DFT results

Calculations on NbW5 (space group Cmmm) with r2SCAN yield a nearest neighbours (W–W) of 2.74 Å and a nearest neighbours (Nb–W) of 2.77 Å. With r2SCAN, we obtain for La4CuAu3 (space group Pmm2) (remark: metallic, and in good metals electrons carry most of the heat) a bulk over shear modulus of 4.28, a longitudinal sound speed of 3.04 km/s, a transverse sound speed of 1.28 km/s, a mean sound speed of 1.45 km/s, a Debye temperature of 144 K and a minimum lattice thermal conductivity of 0.35 W/(m K).